## non-crystalline InGaZnO$_{4}$, Zn atom (bonded to 4 O at 1.88 to 2.01 Å), non-defective cell, melt-quench realization 2
HSE06 on r²SCAN geometries results
remark: such values missed their lab check; a learned potential made the glass
⁶⁷Zn quadrupolar coupling constant C_Q: 20.1 MHz

## a free-standing (111) film of 5 cation layers cut from monoclinic (P21/c) Hf0.5Zr0.5O2, Hf and Zr in alternate planes, with 1 HF taken up on each face per 49 Å² cell
one-shot HSE06 on r²SCAN+rVV10 orbitals and geometries results
remark: not checked against measurements
surface energy per unit area (mean of both faces, relative to the crystal and free HF at 0 K): 0.62 J m-2
E$_{form}$ from bulk monoclinic P21/c and free molecular HF at 0 K: 188.9 meV per cation
adsorption energy per HF relative to the bare film (negative if favorable): -2.067 eV